First-principles data

compound; symmetry; system; measured; functional; remark; surface energy [J/m2]
ordered Hf0.5Ti0.5O2; Pmc21; (110)-oriented surface, 3.6 Å thick; -; SevenNet-0 (machine-learned potential); doubtful; 0.44
Cd3SSe2; P-3m1; (11-20)-oriented surface, 5.9 Å thick; -; RPBE; doubtful: it includes the strain energy of another functional's geometry; 0.49
iron nickel boride (FeNiB2); Pmn21; (010)-oriented surface, 5.1 Å thick; -; PBE; doubtful: it includes the strain energy of another functional's geometry; 2.64
β-Si3N4; -; (0001)-oriented surface, 7.3 Å thick; Si3N4 (phase not stated): mean surface energy 1.8 J/m² (clean powder); PET-OMat-S (machine-learned potential); -; 2.72
ordered Cd0.4Zn0.6S; R3m; (11-20)-oriented surface, 4.0 Å thick; -; PBE; -; 0.25
orthorhombic Cu2GeSe3; -; (010)-oriented surface, 11.9 Å thick; -; LDA; doubtful: it includes the strain energy of another functional's geometry; 0.41
Be3HgS2Se2; R3m; (11-20)-oriented surface, 7.3 Å thick; -; PBEsol; -; 0.20
Ag; -; (111)-oriented surface, 12.0 Å thick; Ag (Fm-3m): mean surface energy 1.14 J/m² (crystal-vapor); revPBE; doubtful: it includes the strain energy of another functional's geometry; 0.59
scheelite-type AgO4I; -; (001)-oriented surface, 8.8 Å thick; -; SevenNet-0 (machine-learned potential); -; 0.09
barium calcium gallium phosphide (BaCaGa4P4); P-3m1; (11-20)-oriented surface, 7.9 Å thick; -; PET-MAD-S 1.6 (machine-learned potential); -; 0.79
copper oxide (CuO); P42/mmc; (101)-oriented surface, 10.2 Å thick; -; PBE; -; 0.59
ordered Hf0.5Zr0.5C; P4/mmm; (110)-oriented surface, 9.3 Å thick; -; PBE; doubtful: it includes the strain energy of another functional's geometry; 1.68
titanium niobium nitride (Ti4NbN5); I4/m; (100)-oriented surface, 6.8 Å thick; -; PBE; -; 1.74
δ-HfN; -; (001)-oriented surface, 13.6 Å thick; -; SevenNet-l3i5 (machine-learned potential); -; 1.40
L12 PdCu3; Pm-3m; (111)-oriented surface, 6.4 Å thick; -; PBE; -; 1.33
copper silicide (Cu3Si); I4/mmm; (100)-oriented surface, 5.4 Å thick; -; PBEsol; -; 1.70
half-Heusler LuNiSb; F-43m; (110) surface, 6.6 Å film; -; PBEsol; -; 1.53
w-BN; P63mc; (11-20) surface, 7.6 Å film; -; r2SCAN; doubtful: it includes the strain energy of another functional's geometry; 2.38
NaBS2; P21/c; (110)-oriented surface, 8.5 Å thick; -; PBEsol; -; 0.33
tungsten molybdenum silicide (W2MoSi6); Fmmm; (001)-oriented surface, 13.6 Å thick; -; PBEsol; -; 2.57
titanium tantalum silicide (TiTaSi2); R-3m; (11-20)-oriented surface, 5.4 Å thick; -; PET-OMat-S (machine-learned potential); -; 1.79
NbMo; Pm-3m; (110) surface, 6.8 Å film; -; RPBE; doubtful: it includes the strain energy of another functional's geometry; 2.61
alpha-MoSi2; I4/mmm; (110)-oriented surface, 6.8 Å thick; -; PBEsol; -; 2.42
IrCo2Ni; Pmmm; (110) surface, 4.2 Å film; -; revPBE; "not the ground state; doubtful: it includes the strain energy of another functional's geometry"; 1.83
ZrCuSiP; P4/nmm; (100) surface, 7.1 Å film; -; LDA; doubtful: it includes the strain energy of another functional's geometry; 2.24
ordered Hg0.5Zn0.5S; R3m; (11-20)-oriented surface, 6.0 Å thick; -; PBE; -; 0.26
HfSiSe; P4/nmm; (100) surface, 5.3 Å film; -; PBEsol; doubtful: it includes the strain energy of another functional's geometry; 2.01
ordered Ge2.5Si1.5C; R3m; (11-20)-oriented surface, 7.2 Å thick; -; PBEsol; -; 0.77
ordered NbAs0.5P0.5; Imm2; (010)-oriented surface, 6.9 Å thick; -; r2SCAN; doubtful: it includes the strain energy of another functional's geometry; 2.52
wurtzite GaAs; -; (10-10)-oriented surface, 13.7 Å thick; GaAs (F-43m): surface energy 0.73 J/m² (single crystal, (110) face, indentation bend fracture); PET-OMAD-S+D3(BJ) (machine-learned potential); -; 0.86
MoN; I4/mmm; (110) surface, 6.0 Å film; -; LDA; -; 2.26
CdZn2O3; C2; (100) surface, 5.1 Å film; -; MACE-MPA-0 (machine-learned potential); -; 0.82